First-principles data

1. Y4Pt5Cu in C2/m: r²SCAN states at the Fermi level 0.40 per eV per atom
2. Li$_{2}$NiSnP$_{2}$O$_{8}$ in P2$_{1}$/m: r²SCAN+U energy of formation -2.20 eV/atom
3. NbSc$_{12}$C$_{7}$ in R$\bar{3}$: r²SCAN resistivity times mean free path along worst axis 40.3 ×10⁻¹⁶ Ω m²
4. Y6ZnIn in I4/mmm: r²SCAN states at the Fermi level 0.51 per eV per atom